monoclinic ordered Ga$_{1.5}$Al$_{0.5}$O$_3$ [Cm], (001) biaxial strain, ε = +3% by PBEsol => longest O bond length in the first coordination shell 2.108 Å, strain component in the direction normal to (001) -1.679 %
monoclinic ordered Ta$_{0.5}$Nb$_{0.5}$O$_2$ [P2$_1$/c], (010) biaxial strain, ε = -1.5% by r2SCAN => longest O bond length in the first coordination shell 2.090 Å, strain component in the direction normal to (010) 1.742 %
monoclinic GeSiSb$_2$O [Cc], uniaxially strained by -1% along [001] by PBEsol => longest O bond length in the first coordination shell 1.869 Å, avg. transverse strain ε$_T$ -0.606 %
SiGeO4 [Cmmm], -1.5% biaxial strain in the (001) plane by PBEsol => longest O bond length in the first coordination shell 1.889 Å, strain component in the direction normal to (001) 0.915 %
orthorhombic ordered Hf$_{0.25}$Zr$_{0.75}$O$_2$ [Pmmm], at a pressure of 6 GPa by PBE => longest O bond length in the first coordination shell 2.193 Å, volumetric change -2.335 %
orthorhombic ordered Sn$_{0.5}$Ge$_{0.5}$O$_2$ [Pnc2], (001) biaxial strain, ε = +3% by r2SCAN => longest O bond length in the first coordination shell 2.120 Å, strain component in the direction normal to (001) -2.478 %
Ge2N2O [Cmc21], -1.2% biaxial strain in the (100) plane by PBE => longest O bond length in the first coordination shell 1.793 Å, strain component in the direction normal to (100) 0.503 %
orthorhombic NbScO$_4$ [Cmmm] by PBE => longest O bond length in the first coordination shell 2.170 Å